DFT results

Hf3SiO8 (Immm), -2.25% biaxial strain in the (100) plane by LAK -> directionally averaged hole effective mass (harmonic mean) 1.703 mₑ, ΔE vs. the undeformed cell 16.50 meV per atom, average in-plane stress (σxx + σyy)/2 (tensile > 0) -10.12 GPa
ordered InSe0.5S0.5 (P-6m2) by GLLB-SC -> directionally averaged hole effective mass (harmonic mean) 0.266 mₑ
BiGe2SbTe5 (P3m1) by PBE+rVV10L -> directionally averaged hole effective mass (harmonic mean) 0.081 mₑ
Cs2SnPbCl3Br3 (Pm), at 1.5 GPa by LDA -> directionally averaged hole effective mass (harmonic mean) 0.167 mₑ
Zr3Ge3N8 (R-3m) by vdW-DF-cx -> directionally averaged hole effective mass (harmonic mean) 0.668 mₑ
Cu6Hg3As4S12 (R3), -3% uniaxial strain along [0001] by r2SCAN+D3(BJ) -> directionally averaged hole effective mass (harmonic mean) 0.305 mₑ, ΔE vs. the undeformed cell 4.938 meV per atom, stress along the uniaxial loading direction (positive for tension) -2.608 GPa
Sr2SnS4 (Ama2), +1.2% biaxial strain in the (010) plane by mBJ -> directionally averaged hole effective mass (harmonic mean) 1.374 mₑ
LaVAs2Cl2 (Pm) by r2SCAN+rVV10 (remark: doubtful) -> directionally averaged hole effective mass (harmonic mean) 1.245 mₑ
SbAlO3 (P4mm), at 0.5 GPa by LDA -> directionally averaged hole effective mass (harmonic mean) 0.412 mₑ
ScFeCl6, sheet, +1% biaxial strain in its plane by PW91 (remark: doubtful) -> directionally averaged hole effective mass (harmonic mean) 4.332 mₑ
ZrSi2O6 (C222) by r2SCAN (remark: doubtful) -> directionally averaged hole effective mass (harmonic mean) 1.915 mₑ
Sc2Se3 (Pnma), -1% biaxial strain in the (100) plane by revTPSS (remark: doubtful: the gap is so narrow that the bands may be inverted) -> directionally averaged hole effective mass (harmonic mean) 0.585 mₑ